Calculated properties

| crystal | space group | case | method | remark | result |
|---|---|---|---|---|---|
| Ni2Ga3 | P-3m1 | - | PBEsol | not checked against measurements | ballistic conductance per area (across the (0001) plane) 0.479 ×10¹⁵ S/m²; ballistic conductance per area (across the (10-10) plane) 0.626 ×10¹⁵ S/m²; ballistic conductance per area (across the (11-20) plane) 0.614 ×10¹⁵ S/m²; ballistic conductance per area (across the (10-11) plane) 0.597 ×10¹⁵ S/m²; ballistic conductance per area (mean over all planes) 0.583 ×10¹⁵ S/m² |
| beta-Pd₃Mg | Pm3̄m | - | LAK | not checked against measurements | ballistic conductance per area (across the (001) plane) 0.832 ×10¹⁵ S/m²; ballistic conductance per area (across the (110) plane) 0.884 ×10¹⁵ S/m²; ballistic conductance per area (across the (111) plane) 0.886 ×10¹⁵ S/m²; ballistic conductance per area (mean over all planes) 0.869 ×10¹⁵ S/m² |
| PtCd | P4/mmm | - | HSE06 | not checked against measurements | ballistic conductance per area (across the (001) plane) 0.774 ×10¹⁵ S/m²; ballistic conductance per area (across the (100) plane) 0.613 ×10¹⁵ S/m²; ballistic conductance per area (across the (110) plane) 0.548 ×10¹⁵ S/m²; ballistic conductance per area (across the (101) plane) 0.638 ×10¹⁵ S/m²; ballistic conductance per area (across the (111) plane) 0.602 ×10¹⁵ S/m²; ballistic conductance per area (mean over all planes) 0.633 ×10¹⁵ S/m² |
| LuRuB2 | Pnma | r2SCAN structure, axes b < a < c | LAK | - | ballistic conductance per area (across the (001) plane) 0.332 ×10¹⁵ S/m²; ballistic conductance per area (across the (100) plane) 0.315 ×10¹⁵ S/m²; ballistic conductance per area (across the (010) plane) 0.357 ×10¹⁵ S/m²; ballistic conductance per area (across the (110) plane) 0.335 ×10¹⁵ S/m²; ballistic conductance per area (across the (101) plane) 0.320 ×10¹⁵ S/m²; ballistic conductance per area (across the (011) plane) 0.351 ×10¹⁵ S/m² |
| Zr₅Sb₃S | P6₃/mcm | r2SCAN structure | r2SCAN + spin-orbit coupling | - | ballistic conductance per area (across the (0001) plane) 0.378 ×10¹⁵ S/m²; ballistic conductance per area (across the (10-10) plane) 0.241 ×10¹⁵ S/m²; ballistic conductance per area (across the (11-20) plane) 0.245 ×10¹⁵ S/m²; ballistic conductance per area (across the (10-11) plane) 0.344 ×10¹⁵ S/m² |
| SrLiGe₂ | Pnma | r2SCAN structure, axes b < a < c | r2SCAN + spin-orbit coupling | - | ballistic conductance per area (across the (001) plane) 0.107 ×10¹⁵ S/m²; ballistic conductance per area (across the (100) plane) 0.286 ×10¹⁵ S/m²; ballistic conductance per area (across the (010) plane) 0.305 ×10¹⁵ S/m²; ballistic conductance per area (across the (110) plane) 0.283 ×10¹⁵ S/m²; ballistic conductance per area (across the (101) plane) 0.249 ×10¹⁵ S/m²; ballistic conductance per area (across the (011) plane) 0.287 ×10¹⁵ S/m² |
| ScBe5 | P6/mmm | r2SCAN structure | HSE06 | - | ballistic conductance per area (across the (0001) plane) 0.579 ×10¹⁵ S/m²; ballistic conductance per area (across the (10-10) plane) 0.593 ×10¹⁵ S/m²; ballistic conductance per area (across the (11-20) plane) 0.618 ×10¹⁵ S/m²; ballistic conductance per area (across the (10-11) plane) 0.650 ×10¹⁵ S/m² |
| Ni₁₂Zr₂P₇ | P6̄ | r2SCAN structure | LAK | - | ballistic conductance per area (across the (0001) plane) 0.257 ×10¹⁵ S/m²; ballistic conductance per area (across the (10-10) plane) 0.141 ×10¹⁵ S/m²; ballistic conductance per area (across the (11-20) plane) 0.140 ×10¹⁵ S/m²; ballistic conductance per area (across the (10-11) plane) 0.246 ×10¹⁵ S/m² |
| NiSi | Pmmn | r2SCAN structure, axes a < b < c | PBEsol | - | ballistic conductance per area (across the (001) plane) 0.621 ×10¹⁵ S/m²; ballistic conductance per area (across the (100) plane) 0.531 ×10¹⁵ S/m²; ballistic conductance per area (across the (010) plane) 0.506 ×10¹⁵ S/m²; ballistic conductance per area (across the (110) plane) 0.522 ×10¹⁵ S/m²; ballistic conductance per area (across the (101) plane) 0.595 ×10¹⁵ S/m²; ballistic conductance per area (across the (011) plane) 0.573 ×10¹⁵ S/m² |
| L12 Zn₃Nb | - | - | r2SCAN + spin-orbit coupling | not checked against measurements | ballistic conductance per area (across the (001) plane) 0.491 ×10¹⁵ S/m²; ballistic conductance per area (across the (110) plane) 0.504 ×10¹⁵ S/m²; ballistic conductance per area (across the (111) plane) 0.478 ×10¹⁵ S/m²; ballistic conductance per area (mean over all planes) 0.499 ×10¹⁵ S/m² |
| Ag₄SrSb₂ | R3̄m | r2SCAN structure | LAK | - | ballistic conductance per area (across the (0001) plane) 0.0831 ×10¹⁵ S/m²; ballistic conductance per area (across the (10-10) plane) 0.105 ×10¹⁵ S/m²; ballistic conductance per area (across the (11-20) plane) 0.105 ×10¹⁵ S/m²; ballistic conductance per area (across the (10-11) plane) 0.106 ×10¹⁵ S/m² |
| pyrite-type rhodium ditelluride | - | r2SCAN structure | LAK | - | ballistic conductance per area (across the (001) plane) 0.493 ×10¹⁵ S/m²; ballistic conductance per area (across the (110) plane) 0.501 ×10¹⁵ S/m²; ballistic conductance per area (across the (111) plane) 0.487 ×10¹⁵ S/m² |
| Na3Cu4S4 | Pbam | r2SCAN structure, axes c < a < b | LAK | - | ballistic conductance per area (across the (111) plane) 0.298 ×10¹⁵ S/m² |
| AgMo6S8 | R-3 | r2SCAN structure | HSE06 | - | ballistic conductance per area (across the (0001) plane) 0.216 ×10¹⁵ S/m²; ballistic conductance per area (across the (10-10) plane) 0.204 ×10¹⁵ S/m²; ballistic conductance per area (across the (11-20) plane) 0.206 ×10¹⁵ S/m²; ballistic conductance per area (across the (10-11) plane) 0.197 ×10¹⁵ S/m² |
| CuHf₅Sb₃ | P6₃/mcm | r2SCAN structure | LAK | - | ballistic conductance per area (across the (0001) plane) 0.461 ×10¹⁵ S/m²; ballistic conductance per area (across the (10-10) plane) 0.253 ×10¹⁵ S/m²; ballistic conductance per area (across the (11-20) plane) 0.259 ×10¹⁵ S/m²; ballistic conductance per area (across the (10-11) plane) 0.403 ×10¹⁵ S/m² |
| Tl₁₁Cd₂Cs₅ | Amm2 | r2SCAN structure, axes a < c < b | HSE06 | - | ballistic conductance per area (across the (111) plane) 0.197 ×10¹⁵ S/m² |
| YIr3 | R-3m | r2SCAN structure | r2SCAN + spin-orbit coupling | - | ballistic conductance per area (across the (0001) plane) 0.325 ×10¹⁵ S/m²; ballistic conductance per area (across the (10-10) plane) 0.362 ×10¹⁵ S/m²; ballistic conductance per area (across the (11-20) plane) 0.361 ×10¹⁵ S/m²; ballistic conductance per area (across the (10-11) plane) 0.359 ×10¹⁵ S/m² |
| L12 In₃Y | - | r2SCAN structure | r2SCAN | - | ballistic conductance per area (across the (001) plane) 0.666 ×10¹⁵ S/m²; ballistic conductance per area (across the (110) plane) 0.665 ×10¹⁵ S/m²; ballistic conductance per area (across the (111) plane) 0.653 ×10¹⁵ S/m² |
| PtZrSi | Pnma | r2SCAN structure, axes b < a < c | LAK | - | ballistic conductance per area (across the (001) plane) 0.0498 ×10¹⁵ S/m²; ballistic conductance per area (across the (100) plane) 0.0445 ×10¹⁵ S/m²; ballistic conductance per area (across the (010) plane) 0.0645 ×10¹⁵ S/m²; ballistic conductance per area (across the (110) plane) 0.0616 ×10¹⁵ S/m²; ballistic conductance per area (across the (101) plane) 0.0477 ×10¹⁵ S/m²; ballistic conductance per area (across the (011) plane) 0.0616 ×10¹⁵ S/m² |
| In₃Au₃Sr | Pmmn | r2SCAN structure, axes a < b < c | PBEsol | - | ballistic conductance per area (across the (111) plane) 0.454 ×10¹⁵ S/m² |
| L21 GaHfNi₂ | - | r2SCAN structure | HSE06 | - | ballistic conductance per area (across the (001) plane) 0.597 ×10¹⁵ S/m²; ballistic conductance per area (across the (110) plane) 0.656 ×10¹⁵ S/m²; ballistic conductance per area (across the (111) plane) 0.696 ×10¹⁵ S/m² |
| GaCaGe | P6₃/mmc | r2SCAN structure | HSE06 | - | ballistic conductance per area (across the (0001) plane) 0.205 ×10¹⁵ S/m²; ballistic conductance per area (across the (10-10) plane) 0.120 ×10¹⁵ S/m²; ballistic conductance per area (across the (11-20) plane) 0.116 ×10¹⁵ S/m²; ballistic conductance per area (across the (10-11) plane) 0.127 ×10¹⁵ S/m² |
| NbReSi | Ima2 | r2SCAN structure, axes c < a < b | r2SCAN | - | ballistic conductance per area (across the (001) plane) 0.166 ×10¹⁵ S/m²; ballistic conductance per area (across the (100) plane) 0.209 ×10¹⁵ S/m²; ballistic conductance per area (across the (010) plane) 0.197 ×10¹⁵ S/m²; ballistic conductance per area (across the (110) plane) 0.210 ×10¹⁵ S/m²; ballistic conductance per area (across the (101) plane) 0.204 ×10¹⁵ S/m²; ballistic conductance per area (across the (011) plane) 0.180 ×10¹⁵ S/m² |
| RuSb | Pnma | - | r2SCAN | not checked against measurements | ballistic conductance per area (across the (001) plane) 0.554 ×10¹⁵ S/m²; ballistic conductance per area (across the (100) plane) 0.536 ×10¹⁵ S/m²; ballistic conductance per area (across the (010) plane) 0.692 ×10¹⁵ S/m²; ballistic conductance per area (across the (110) plane) 0.680 ×10¹⁵ S/m²; ballistic conductance per area (across the (101) plane) 0.515 ×10¹⁵ S/m²; ballistic conductance per area (across the (011) plane) 0.700 ×10¹⁵ S/m² |
| Mo2Ni6P3 | Pmmn | r2SCAN structure, axes a < c < b | HSE06 | - | ballistic conductance per area (across the (001) plane) 0.318 ×10¹⁵ S/m²; ballistic conductance per area (across the (100) plane) 0.400 ×10¹⁵ S/m²; ballistic conductance per area (across the (010) plane) 0.303 ×10¹⁵ S/m²; ballistic conductance per area (across the (110) plane) 0.394 ×10¹⁵ S/m²; ballistic conductance per area (across the (101) plane) 0.385 ×10¹⁵ S/m²; ballistic conductance per area (across the (011) plane) 0.322 ×10¹⁵ S/m² |
| NiSrGe₂ | Cmcm | r2SCAN structure, axes c < a < b | PBEsol | - | ballistic conductance per area (across the (001) plane) 0.705 ×10¹⁵ S/m²; ballistic conductance per area (across the (100) plane) 0.566 ×10¹⁵ S/m²; ballistic conductance per area (across the (010) plane) 0.377 ×10¹⁵ S/m²; ballistic conductance per area (across the (110) plane) 0.560 ×10¹⁵ S/m²; ballistic conductance per area (across the (101) plane) 0.631 ×10¹⁵ S/m²; ballistic conductance per area (across the (011) plane) 0.692 ×10¹⁵ S/m² |
| Nb₃Si₂ | P4/mbm | r2SCAN structure | r2SCAN | - | ballistic conductance per area (across the (001) plane) 0.446 ×10¹⁵ S/m²; ballistic conductance per area (across the (100) plane) 0.646 ×10¹⁵ S/m²; ballistic conductance per area (across the (110) plane) 0.620 ×10¹⁵ S/m²; ballistic conductance per area (across the (101) plane) 0.505 ×10¹⁵ S/m²; ballistic conductance per area (across the (111) plane) 0.533 ×10¹⁵ S/m² |
| Al₃Pd₂Ca | P6/mmm | r2SCAN structure | LAK | - | ballistic conductance per area (across the (0001) plane) 0.473 ×10¹⁵ S/m²; ballistic conductance per area (across the (10-10) plane) 0.351 ×10¹⁵ S/m²; ballistic conductance per area (across the (11-20) plane) 0.345 ×10¹⁵ S/m²; ballistic conductance per area (across the (10-11) plane) 0.478 ×10¹⁵ S/m² |
| beta1-AlCu₃ | - | r2SCAN structure | HSE06 | the lattice has imaginary phonons at 295 K in one or more functionals | ballistic conductance per area (across the (001) plane) 1.04 ×10¹⁵ S/m²; ballistic conductance per area (across the (110) plane) 1.03 ×10¹⁵ S/m²; ballistic conductance per area (across the (111) plane) 1.10 ×10¹⁵ S/m² |
| pašavaite (Pb₂Pd₃Te₂) | - | r2SCAN structure, axes a < c < b | r2SCAN | - | ballistic conductance per area (across the (001) plane) 0.159 ×10¹⁵ S/m²; ballistic conductance per area (across the (100) plane) 0.236 ×10¹⁵ S/m²; ballistic conductance per area (across the (010) plane) 0.234 ×10¹⁵ S/m²; ballistic conductance per area (across the (110) plane) 0.242 ×10¹⁵ S/m²; ballistic conductance per area (across the (101) plane) 0.209 ×10¹⁵ S/m²; ballistic conductance per area (across the (011) plane) 0.209 ×10¹⁵ S/m² |
| beta-tungsten diphosphide | - | r2SCAN structure, axes a < c < b | PBEsol | - | ballistic conductance per area (across the (001) plane) 0.221 ×10¹⁵ S/m²; ballistic conductance per area (across the (100) plane) 0.205 ×10¹⁵ S/m²; ballistic conductance per area (across the (010) plane) 0.115 ×10¹⁵ S/m²; ballistic conductance per area (across the (110) plane) 0.200 ×10¹⁵ S/m²; ballistic conductance per area (across the (101) plane) 0.201 ×10¹⁵ S/m²; ballistic conductance per area (across the (011) plane) 0.216 ×10¹⁵ S/m² |
| InBi | P4/nmm | r2SCAN structure | HSE06 | without dispersion, so weakly bound layers or chains may lie too far apart | ballistic conductance per area (across the (001) plane) 0.171 ×10¹⁵ S/m²; ballistic conductance per area (across the (100) plane) 0.213 ×10¹⁵ S/m²; ballistic conductance per area (across the (110) plane) 0.230 ×10¹⁵ S/m²; ballistic conductance per area (across the (101) plane) 0.205 ×10¹⁵ S/m²; ballistic conductance per area (across the (111) plane) 0.226 ×10¹⁵ S/m² |